Simulation summary

r²SCAN gives Li4CdSn2S7 (#9) a sulfur 3p band centre (filled states only, valence band top at zero) of -1.52 eV.
r²SCAN+rVV10 predicts that Cs2Ag2NpSe4 (C2/m) has a neptunium 5f band centre (filled states only, valence band top at zero) of -1.06 eV, a Se 4p orbital occupancy per atom of 4.8 and a selenium 4p band centre (filled states only, valence band top at zero) of -2.24 eV.
r²SCAN+rVV10 gives CsEuBr3 (cesium europium tribromide) (#62) a bromine 4p band centre (filled states only, valence band top at zero) of -4.57 eV.
r²SCAN predicts that La4Cu6MgS10 (#2) has a sulfur 3p band centre (filled states only, valence band top at zero) of -3.43 eV.
r²SCAN+rVV10 gives K3NaTl2Br6 (#12) a bromine 4p band centre (filled states only, valence band top at zero) of -1.42 eV.
r²SCAN+rVV10 predicts that K3SnIrCl8 (#31) has an iridium 5d band centre (filled states only, valence band top at zero) of -2.14 eV, a Cl 3p orbital occupancy per atom of 5.5 and a chlorine 3p band centre (filled states only, valence band top at zero) of -2.93 eV.
r²SCAN+rVV10 gives BaIn4Te7 (#31) a tellurium 5s band centre (filled states only, valence band top at zero) of -10.58 eV, a Te 5p orbital occupancy per atom of 4.5 and a tellurium 5p band centre (filled states only, valence band top at zero) of -2.00 eV.
r²SCAN gives BaCu2SiS4 (#23) a sulfur 3p band centre (filled states only, valence band top at zero) of -3.93 eV.
r²SCAN gives Sr2CeCu2S5 (#12) a sulfur 3p band centre (filled states only, valence band top at zero) of -2.93 eV.
r²SCAN+rVV10 predicts that K2PbHgI4 (#12) has a mercury 5d band centre (filled states only, valence band top at zero) of -4.67 eV, an I 5p orbital occupancy per atom of 5.5 and an iodine 5p band centre (filled states only, valence band top at zero) of -1.29 eV.
r²SCAN+rVV10 gives K2Au2P2Se6 (#12) a selenium 4p band centre (filled states only, valence band top at zero) of -2.57 eV.
r²SCAN+rVV10 predicts that K3Cu3Ta2S8 (#15) has a sulfur 3p band centre (filled states only, valence band top at zero) of -2.84 eV.
r²SCAN+rVV10 gives Ba3Ge2P4 (#15) a phosphorus 3p band centre (filled states only, valence band top at zero) of -1.69 eV.
r²SCAN+rVV10 predicts that RbHgPuS3 (#63) has a plutonium 5f band centre (filled states only, valence band top at zero) of -0.73 eV, a S 3p orbital occupancy per atom of 4.8 and a sulfur 3p band centre (filled states only, valence band top at zero) of -2.99 eV.
r²SCAN+rVV10 gives BiHgBr5 (#15) a bromine 4p band centre (filled states only, valence band top at zero) of -1.66 eV.
r²SCAN+rVV10 predicts that CdGa2Cl4 (#55) has a chlorine 3p band centre (filled states only, valence band top at zero) of -2.88 eV.
r²SCAN+rVV10 predicts that HgSiTe3 (#12) has a tellurium 5p band centre (filled states only, valence band top at zero) of -2.61 eV.
r²SCAN+rVV10 gives Bi4TeS5 (C2/m) a tellurium 5p band centre (filled states only, valence band top at zero) of -2.36 eV, a S 3p orbital occupancy per atom of 4.7 and a sulfur 3p band centre (filled states only, valence band top at zero) of -2.00 eV.
r²SCAN+rVV10 predicts that Pb3Br5Cl (#12) has a chlorine 3p band centre (filled states only, valence band top at zero) of -2.17 eV.
r²SCAN+U+rVV10 gives RbPbMn2Cl8 (#147) a manganese 3d band centre (filled states only, valence band top at zero) of -2.70 eV, a Cl 3p orbital occupancy per atom of 5.5 and a chlorine 3p band centre (filled states only, valence band top at zero) of -2.07 eV.
r²SCAN+rVV10 gives Rb3Mg2USe6 (#12) a selenium 4p band centre (filled states only, valence band top at zero) of -1.45 eV.
r²SCAN predicts that BiMgS2Br (#12) has a bromine 4p band centre (filled states only, valence band top at zero) of -1.88 eV.
r²SCAN+rVV10 gives RbAgPaTe3 (#63) a protactinium 5f band centre (filled states only, valence band top at zero) of -0.68 eV, a Te 5s orbital occupancy per atom of 1.7, a tellurium 5s band centre (filled states only, valence band top at zero) of -11.03 eV, a Te 5p orbital occupancy per atom of 4.6 and a tellurium 5p band centre (filled states only, valence band top at zero) of -2.50 eV.
r²SCAN+rVV10 gives RbLiThS3 (#63) a sulfur 3p band centre (filled states only, valence band top at zero) of -1.14 eV.
r²SCAN+rVV10 gives Rb2ScNpTe4 (#10) a neptunium 5f band centre (filled states only, valence band top at zero) of -0.77 eV, a Te 5s orbital occupancy per atom of 1.7, a tellurium 5s band centre (filled states only, valence band top at zero) of -10.79 eV, a Te 5p orbital occupancy per atom of 4.8 and a tellurium 5p band centre (filled states only, valence band top at zero) of -2.44 eV.
r²SCAN+rVV10 predicts that ordered AgTe0.5S1.5 (#36) has a sulfur 3p band centre (filled states only, valence band top at zero) of -2.98 eV.
r²SCAN+rVV10 gives Rb2GeS3 (C2/m) a sulfur 3p band centre (filled states only, valence band top at zero) of -1.40 eV.
r²SCAN+rVV10 predicts that Ba2InSbS5 (Cmc21) has an antimony 5s band centre (filled states only, valence band top at zero) of -7.88 eV, a Sb 5p orbital occupancy per atom of 2.3, a S 3p orbital occupancy per atom of 5.0 and a sulfur 3p band centre (filled states only, valence band top at zero) of -2.31 eV.
r²SCAN+U gives RbNiPuBr6 (P-31c) a plutonium 5f band centre (filled states only, valence band top at zero) of -0.60 eV, a Br 4p orbital occupancy per atom of 5.4 and a bromine 4p band centre (filled states only, valence band top at zero) of -2.07 eV.
r²SCAN+U+rVV10 predicts that RbMoBr3Cl3 (#8) has a chlorine 3p band centre (filled states only, valence band top at zero) of -2.18 eV.
r²SCAN+rVV10 predicts that Ra2GeTe2Se2 (#11) has a tellurium 5p band centre (filled states only, valence band top at zero) of -1.48 eV, a Se 4p orbital occupancy per atom of 4.9 and a selenium 4p band centre (filled states only, valence band top at zero) of -2.02 eV.
r²SCAN+rVV10 predicts that NaTl2RhCl6 (#225) has a chlorine 3p band centre (filled states only, valence band top at zero) of -2.43 eV.